r2SCAN+rVV10 gives Fm-3m Pd(110) on I-42d CdSnP2(110) a shortest interatomic distance across the interface of 2.18 Å and a dipole potential step across the interface of -0.0520 eV.
r²SCAN gives the (201) surface of La3GaO6 [Cmc21] a surface energy σ of 1.10 J/m2.
r2SCAN+rVV10 predicts that an orthorhombic BaMgF₄(010)/cuprite Cu₂O(110) junction has a shortest interatomic distance across the interface of 1.93 Å and a dipole potential step across the interface of -0.365 eV.
dielectric-dependent PBE0 gives amorphous Hf₀.₈Y₀.₂O₁.₆₃N₀.₁₈ on top of GaN (remark: a learned potential made the glass) a calculated energy gap of the insulator of 5.12 eV.
r2SCAN+rVV10 predicts that a hexagonal AuSn(101̄0)/orthorhombic CaZrO₃(010) junction (remark: this method failed a lab check: work of separation) has an ideal work of separation of 0.773 J/m2.
r2SCAN+rVV10 with HSE06 band edges predicts that a spinel ZnRh₂O₄(100)/rock-salt MgO(100) stack has a valence band offset of the film with respect to the substrate of 0.263 eV and a conduction band offset of the film with respect to the substrate of -3.50 eV.
r2SCAN+rVV10 with HSE06 band edges gives P63/mmc Hf(0001) on P-3m1 PtS2(0001) (remark: this method failed a lab check: a barrier's change between two metals on one substrate) a Schottky barrier height for electrons of 0.579 eV and a Schottky barrier height for holes of 0.621 eV.
r2SCAN+rVV10 with HSE06 band edges predicts that a cubic Sc₂O₃(110)/cubic HfO₂(110) stack has a valence band offset of the film with respect to the substrate of -0.442 eV and a conduction band offset of the film with respect to the substrate of -0.188 eV.
r2SCAN+rVV10 gives a trigonal SrMg₂Bi₂(0001)/orthorhombic Cs₂S₃(110) junction an ideal work of separation of 0.374 J/m2, a shortest interatomic distance across the interface of 2.50 Å and a dipole potential step across the interface of 1.10 eV.
r2SCAN+rVV10 predicts that a fcc Th(111)/rhombohedral GeSb₂Te₄(0001) junction has a shortest interatomic distance across the interface of 3.10 Å and a dipole potential step across the interface of -0.593 eV.
r2SCAN+rVV10 with HSE06 band edges gives I4/mmm SrGa4(103) on P4/nbm BaAl2Te4(100) (remark: this method failed a lab check: a barrier's change between two metals on one substrate) a Schottky barrier height for electrons of 0.343 eV and a Schottky barrier height for holes of 1.67 eV.
r2SCAN+rVV10 predicts that the HfO₂(110) (polar orthorhombic hafnia type)/Pb(111) interface (remark: this method failed a lab check: a work of adhesion's change between two substrates) has an ideal work of separation of 0.720 J/m2, a W_ad (capped at 2γ_metal) of 0.719 J/m2 and a wetting angle θ of 57.0 degrees.
r2SCAN+rVV10 gives a cubic TiN(100)/tetragonal XeF₂(101) junction a shortest interatomic distance across the interface of 1.78 Å and a dipole potential step across the interface of -2.39 eV.
a dielectric-dependent hybrid+SOC predicts that LaGaO₃/CaTiO₃, coherently strained to (001)-oriented SrTiO₃ has a valence band offset of the first layer with respect to the second layer of -0.189 eV, a calculated band gap E_g of the first layer of 5.78 eV and a calculated band gap E_g of the second layer of 3.83 eV.
HSE06+SOC gives GaAs₀.₅₆₂₅P₀.₄₃₇₅/GaAs, coherently strained to (001)-oriented GaAs a conduction band offset of the second layer with respect to the first layer of -0.246 eV, a valence band offset of the first layer with respect to the second layer of -0.122 eV, a calculated band gap E_g of the first layer of 1.67 eV and a calculated band gap E_g of the second layer of 1.30 eV.
r²SCAN predicts that Fe2VSi [Fm-3m] has a modulus of rigidity (G) of 131 GPa and a tensile modulus of 325 GPa.
r2SCAN+rVV10 gives P6/mmm TaB2(10-11) on Pn-3m Cu2O(110) a shortest interatomic distance across the interface of 2.05 Å and a dipole potential step across the interface of -0.0225 eV.
r2SCAN+rVV10 with HSE06 band edges predicts that orthorhombic YSi(111) deposited on orthorhombic Ag₂SO₄(011), coincidence cell 2 (remark: this method failed a lab check: a barrier's change between two metals on one substrate) has a Schottky barrier height for electrons of 0.140 eV and a Schottky barrier height for holes of 3.02 eV.
r2SCAN+rVV10 with HSE06 band edges gives a rhombohedral Fe₂O₃(101̄1)/tetragonal SnO₂(100) stack a valence band offset of the film with respect to the substrate of 1.57 eV and a conduction band offset of the film with respect to the substrate of 2.16 eV.
r2SCAN+rVV10 with HSE06 band edges predicts that P4/nmm WO3(001) on P-3m1 SrMg2As2(0001) has a valence band offset of the film with respect to the substrate of -2.76 eV and a conduction band offset of the film with respect to the substrate of -2.95 eV.
r2SCAN+rVV10 with HSE06 band edges predicts that a γ-AgI(110)/cubic Si(100) stack, coincidence cell 2 has a valence band offset of the film with respect to the substrate of -0.879 eV and a conduction band offset of the film with respect to the substrate of 0.281 eV.
r2SCAN+rVV10 predicts that a CrB-type TaB(111)/hexagonal Ti₅Si₃(101̄1) junction has an ideal work of separation of 4.59 J/m2, a shortest interatomic distance across the interface of 2.15 Å and a contact potential difference Φ(film) − Φ(substrate) of 0.846 eV.
r2SCAN+rVV10 with HSE06 band edges predicts that Ir(100)/1L-antimonene (remark: the sheet didn't stay whole; this method failed a lab check: a barrier's change between two contacts, against spectra) has a Schottky barrier height for electrons of 0.969 eV and a Schottky barrier height for holes of 0.501 eV.
r2SCAN+rVV10 gives a tetragonal Hf₃Ge₂(100)/orthorhombic GeS(100) junction, coincidence cell 3 (remark: this method failed a lab check: work of separation) an ideal work of separation of 2.26 J/m2.